Computed values

[HSE] BLaMn₂Si₂ (space group P4/mmm, tetragonal), substitutional Al impurity at the Si site (AlSi), on 1 of 8 sublattice sites: density of states within about 0.4 eV of the Fermi level = 0.179 states/eV per atom, spin polarisation near the Fermi level = 28.78 %, net spin moment of the cell = 8.283 μB, largest spin moment on one atom = 1.405 μB
[r²SCAN] Al₅Cu₄Ni (110) surface (space group P4/mmm, tetragonal), t_film = 8.3 Å: surface energy = 1.10 J/m2
[r²SCAN] NiRuSi (space group P3m1, trigonal): lattice constant a = 4.013 Å, lattice constant c = 5.074 Å
[r²SCAN] Al₄ScY (space group F4̄3m, cubic): density of states within about 0.4 eV of the Fermi level = 0.510 states/eV per atom
[HSE06+D3] HfPt₂S₂Se₄ (space group C2/m, monoclinic), 2D sheet, 2 monolayers (remark: doubtful: the cells may differ in a second way, such as a distortion that only some of them made, so their differences needn't come from the stated change): calculated smallest direct gap = 1.920 eV
[r²SCAN] Pt₇Ti (100) surface (space group I4/mmm, tetragonal), t_film = 3.9 Å (remark: doubtful): density of states within about 0.2 eV of the Fermi level = 1.135 states/eV per atom
[r²SCAN] Co₂Ge₄NbNi₂W₃ (space group Pm, monoclinic): volume = 13.5 Å³/atom
[SOGGA11] BiSc₅Se₄ (space group Immm, orthorhombic), neutral Se vacancy (VSe) (site 2 of 2), pure-element reservoirs, 30-atom supercell (remark: doubtful: it includes the strain energy of another functional's geometry): defect formation energy = 3.68 eV
[rVV10] Br₆Li₂Pt (space group P3̄1m, trigonal), 2D sheet, 3 monolayers: cleavage energy = 0.25 J/m2
[EAM (force field)] CoCu₂Ni₃ (100) surface (space group Pmn2₁, orthorhombic), t_film = 3.7 Å: surface energy = 1.98 J/m2
[r2SCAN+D3(BJ)] AlIn₆N₇ (space group R3m, rhombohedral) (remark: doubtful: it includes the strain energy of another functional's geometry): energy of formation = -0.28 eV/atom
[r2SCAN+D4] AgAu₄Ga₂La (112̄0) surface (space group R3̄m, rhombohedral), t_film = 11.1 Å: work function = 4.05 eV
[GGA-PBEsol] ordered In₀.₄Ga₀.₄Al₀.₂N (100) surface (space group C2, monoclinic), t_film = 7.4 Å: surface energy = 2.44 J/m2
[r²SCAN] Al₄As₃Ga₆NP₆ (space group C2, monoclinic): hole mass (harmonic mean over directions) = 0.294 m_e, energy of mixing from Ga3Al2N2P3 and Ga3Al2As2P3 in the I-4m2 structure = 5.805 meV/atom
[DD-r2SCANH] Cs8AgAuBr6 (space group Immm): calculated band gap = 3.99 eV
[r²SCAN] CoNi₂Si₃ (space group P4/mmm, tetragonal): reflectance at 589 nm = 53.57 %, refractive index at 589 nm = 2.533, extinction coefficient at 589 nm = 3.056, refractive index at 193 nm = 3.801, extinction coefficient at 193 nm = 2.521
[PBEsol+DMFT] Hf3MnIr2 (space group P4/mmm): largest lasting moment of a d shell in the paramagnet = 0.085 μB, largest instantaneous moment of a d shell = 1.701 μB, mass enhancement of the quasiparticles = 1.046
[GGA-PBEsol] Au₂CaIn₂, (100)-oriented film, around 9 Å in thickness, indices relative to the ordered structure's axes: density of states within about 0.2 eV of the Fermi level = 0.611 states/eV per atom
[HSE06+D3] PtS₆Sn₂ (space group C2/m, monoclinic), 2D sheet, 2 monolayers: electron affinity = 4.53 eV
[HSE] LaScO3 (space group R-3): elastic constant C44 = 50.73 GPa, Poisson's ratio (Hill average) = 0.337, longitudinal speed of sound in a polycrystal = 6.206 km/s, transverse speed of sound in a polycrystal = 3.075 km/s, elastic Debye temperature = 423.2 K
[r²SCAN] AsBa₂O₆Sc (space group Fm3̄m, cubic), substitutional F impurity at the O site (FO), on 1 of 24 sublattice sites: lattice constant a = 8.062 Å, mean distance from the doped site to its 2 nearest neighbours = 2.193 Å, change in volume per atom = 2.132 %
[GGA-PBEsol] FSeZn (space group C2, monoclinic): energy of formation = -1.26 eV/atom
[HSE] Ga4Al2P3Sb3 (space group Pm), neutral Al-on-Ga antisite (next to 3 P and 1 Sb), 24-atom cell, from the pure elements (remark: doubtful: it includes the strain energy of another functional's geometry): defect formation energy = -0.34 eV
[r²SCAN] AmCl₃ (0001) surface (space group P6₃/m, hexagonal), t_film = 8.2 Å: electron affinity = 6.07 eV